According to HSE06, Pt5Li (P4/mmm) (on the lattice of Pt5Cu) has a theoretical E_gap of 0.00 eV.
At the MACE-MPA-0+D3(BJ) (machine-learned potential) level, rhombohedral Bi4O3Te3 (R3m, no. 160) shows an E_f of -0.64 eV per atom.
According to HSE06+D3(BJ), C3H5NTe2 (P-1) (remark: doubtful) has a hole conductivity effective mass (directional harmonic mean) of 1.425 m₀.
According to PET-OMat-S (machine-learned potential), B20 CrGe (P213) has an atomic volume of 14.0 Å³/atom.